Simulation summary

We ran AMSET without the carriers' screening of phonons (r²SCAN's bands fitted to HSE06's, with spin-orbit coupling) on Mg2Sn2As3P (No. 5) and found that its (S²σ)_max along the best-performing axis (n-type, T = 600 K, AMSET) is 8.6 μW/(cm K²), its electrical conductivity σ calculated with AMSET for 10¹⁹ cm⁻³ electron doping at 600 K is 405 S/cm and its electron mobility at n = 10¹⁹ cm⁻³ and 600 K (AMSET) is 253 cm2/V·s.